Bi2 Sc3 (R3̄m, #166) by OFR2 => formation energy per atom -0.5 eV atom⁻¹
Co3 Ni1 Te8 (R3̄, #148) by DFT-PBEsol => formation energy per atom -0.2 eV atom⁻¹
Na2 O6 Te1 Ti1 (R3, #146) by SCAN+rVV10 => formation energy per atom -2.2 eV atom⁻¹
C1 O1 Ta1 V1 (P6̄m2, #187) by DFT-PBEsol => formation energy per atom -0.9 eV atom⁻¹
Al6 Co1 Pd4 Ru1 (I4/mmm, #139) by hybrid DFT (HSE06) => formation energy per atom -0.9 eV atom⁻¹
Al2 Hf1 O5 (Cmcm, #63) by DFT (LDA) (remark: doubtful: it includes the strain energy of another functional's geometry) => formation energy per atom -3.5 eV atom⁻¹
Ga1 Li1 O2 (I4̄2d, #122) by DFT (LDA) => formation energy per atom -2.3 eV atom⁻¹
Au1 Ca2 N1 (R3m, #160) by DFT (r2SCAN) => formation energy per atom -0.9 eV atom⁻¹